DFT results

| Crystal | Case | Functional | Remark | Result |
|---|---|---|---|---|
| monoclinic (P21/c) ZrO2 with Gd on 6.25% of the cation sites and compensating vacancies on 1.56% of the O sites | clamped to the polar phase's (001) plane at -2% biaxial strain, in its own lowest orientation, one quasi-random Zr30Gd2O63 cell | LDA | not checked against measurements | average low-frequency dielectric constant at constant strain 18.3; strain-clamped static relative permittivity normal to the film, longest cell axis out of plane and unique twofold axis in plane 15.8; mean high-frequency relative permittivity 5.23; lowest principal static dielectric constant at constant strain 15.7; intermediate principal component of the static permittivity tensor (clamped) 19.0; ε<sub>max</sub>^S (static, largest principal value) 20.3 |
| InGaZnO<sub>4</sub> (amorphous, quench rate = 3 K/ps) | O atom (bonded to 3 In at 2.06 to 2.14 Å), quenched structure 5, no defects | r2SCAN with semicore states | such values missed their lab check; a learned potential made the glass | ¹⁷O QCC (C_Q) 4.64 MHz |